DFT results

Formula	Case	Theory	Remark	Result
(2×1)-reconstructed Si(100) surface with each dimer atom capped by a single Cl	etch step (*Si)2(*SiCl)SiCl + HCl(g) → (*Si)(*SiCl)SiCl2 + *SiH (HCl breaking the Si-Si back bond; biaxially strained by +2%), computational cell spanning 1.23 nm² in the surface plane	transition-state theory on r2SCAN+rVV10	this method missed its lab check on barriers	log10(r/s⁻¹) for barrier crossing per vacant site from the gas at 1 Torr and 25 °C -19.3; log10(r/s⁻¹) for barrier crossing per vacant site from the gas at 1 Torr and 250 °C -9.9; log10(r/s⁻¹) for barrier crossing per vacant site from the gas at 1 Torr and 600 °C -4.7; log10 of the rate constant in s⁻¹ for reaction from the adsorbed state at 25 °C -13.6; log10 of the rate constant in s⁻¹ for reaction from the adsorbed state at 250 °C -3.4
F/α-cristobalite SiO2(101) at a coverage of 4.9 nm⁻²	etch step (*O)SiF3 + HF(g) → *OH + SiF4(g) (HF breaking the last Si-O back bond; once the site has reacted with 2 HF), computational cell spanning 1.63 nm² in the surface plane	transition-state theory on HSE06-D3(BJ)//r2SCAN+rVV10 with a ωB97M-V cluster correction	r2SCAN+rVV10 missed its lab check on barriers	log10(r/s⁻¹) for barrier crossing per vacant site from the gas at 1 Torr and 25 °C -13.9; log10(r/s⁻¹) for barrier crossing per vacant site from the gas at 1 Torr and 250 °C -7.0; log10(r/s⁻¹) for barrier crossing per vacant site from the gas at 1 Torr and 600 °C -3.3; log10 of the rate constant in s⁻¹ for reaction from the adsorbed state at 25 °C -9.2; log10 of the rate constant in s⁻¹ for reaction from the adsorbed state at 250 °C -0.2; log10 of the rate constant in s⁻¹ for reaction from the adsorbed state at 600 °C 4.6
Si(001)-(2×1)-H surface	reaction Si3H8(g) + H* → SiH3* + Si2H6(g) (exchange with a surface group; the molecule's Si atom gives one of its own H atoms to the leaving group, and takes the surface's) at a surface Ge atom next to Ge, cell cross-section 2.36 nm² parallel to the surface	transition-state theory on ωB97M-V//r2SCAN+rVV10 with a CCSD(T) cluster correction	not checked against measurements	log10(rate/s⁻¹) per free site from the gas at 1 Torr, 400 °C -10.1; log10(rate/s⁻¹) per free site from the gas at 1 Torr, 600 °C -7.3; log10(rate/s⁻¹) per free site from the gas at 1 Torr, 800 °C -5.6; log10(rate/s⁻¹) per free site from the gas at 1 Torr, 1000 °C -4.4; log10 of the rate constant in s⁻¹ from the adsorbed state at 400 °C -2.3; log10 of the rate constant in s⁻¹ from the adsorbed state at 600 °C 1.2
adatom-reconstructed clean Ge(111)-2×2	reaction Si2H6(g) → SiH3* + SiH3* (dissociative adsorption; SiH3 goes to the Ge adatom and SiH3 to the Ge rest atom) at an adatom and the nearest rest atom (bare Ge and bare Ge), cell cross-section 1.66 nm² parallel to the surface	transition-state theory on HSE06-D3(BJ)//r2SCAN+rVV10	r2SCAN+rVV10 missed its lab check on barriers	log10(rate/s⁻¹) per free site from the gas at 1 Torr, 300 °C -1.0; log10(rate/s⁻¹) per free site from the gas at 1 Torr, 400 °C -0.6; log10(rate/s⁻¹) per free site from the gas at 1 Torr, 500 °C -0.2; log10 of the rate constant in s⁻¹ from the adsorbed state at 300 °C 4.0; log10 of the rate constant in s⁻¹ from the adsorbed state at 400 °C 5.1; log10 of the rate constant in s⁻¹ from the adsorbed state at 500 °C 5.8